Calculated properties

| formula | symmetry | case | method | remark | result |
|---|---|---|---|---|---|
| La6SnBi | P4/mmm, no. 123 | Mg_Sn defect, 1 of 4 replaced | hybrid DFT (HSE06) | - | mean density of states in a window of roughly ±0.4 eV centred on E_F 1.029 states/eV per atom |
| Ti5Au2Al | I4/mmm, no. 139 | V_Au^{0} defect, supercell size: 32 atoms | hybrid DFT (HSE06) | - | mean density of states in a window of roughly ±0.4 eV centred on E_F 0.730 states/eV per atom |
| Y5SnSe4 | I4/m | I substituting for Se, 1 in 12 | HISS | - | mean density of states in a window of roughly ±0.4 eV centred on E_F 0.354 states/eV per atom |
| Sc3Te4 | P-1 | P substituting for Te (4-fold site), 1 in 20 | hybrid DFT (HSE06) | - | mean density of states in a window of roughly ±0.4 eV centred on E_F 0.348 states/eV per atom |
| orthorhombic YTiO3 | - | P_O defect (5-fold site), 1 of 24 replaced | DFT (PBEsol) | doubtful: the moment doesn't fit the electron count, so bands are partly filled on this k-mesh | mean density of states in a window of roughly ±0.4 eV centred on E_F 0.429 states/eV per atom; DOS spin polarization near E_F 51.88 %; total magnetization of the cell 6.71 μ_B; largest single-site spin moment (m_max) 0.661 μ_B |
| In3Al5N6P2 | P3m1, no. 156 | V_Al^{0} defect (site 1 of 5), supercell size: 64 atoms | DFT (r2SCAN) | - | mean density of states in a window of roughly ±0.4 eV centred on E_F 0.139 states/eV per atom |
| Pd15SeTe16 | P-3m1, no. 164 | - | AM05 | - | mean density of states in a window of roughly ±0.4 eV centred on E_F 0.539 states/eV per atom |
| Ta2Mo | P-3m1, no. 164 | - | SCAN+rVV10 | - | mean density of states in a window of roughly ±0.4 eV centred on E_F 0.961 states/eV per atom |